Simulation summary

AgInI2 in I4/mcm, +2% biaxial strain in the (110) plane
functional: HSE06@PBE
computed bandgap energy: 1.45 eV

rutile (titania), (001) biaxial strain, ε = -3%
functional: DFT-r2SCAN
computed bandgap energy: 2.30 eV
experiment: unstrained TiO2 (rutile, P42/mnm): band gap 3.0 eV (direct)

Zr$_{4}$AlIn in P$\bar{6}$m2
functional: rSCAN
computed bandgap energy: 0.00 eV

Fe$_{2}$Ni$_{3}$ in R$\bar{3}$m, (0001) biaxial strain, ε = -0.75%
functional: DFT-PBEsol
computed bandgap energy: 0.00 eV

FeMn2CSn in P4/mmm
functional: DFT (LDA)
computed bandgap energy: 0.00 eV

La2FeAlO6 in R-3, +1% biaxial strain in the (0001) plane, other dimensions held
functional: DFT-PBEsol
computed bandgap energy: 0.00 eV

gamma-trisilicon tetranitride in Fd$\bar{3}$m
functional: DFT (LDA)
computed bandgap energy: 3.41 eV
experiment: band gap 4.8 eV (c (cubic))

AgGaOSe in R3m, on the lattice of AgGaOS
functional: DFT-PBE
computed bandgap energy: 0.00 eV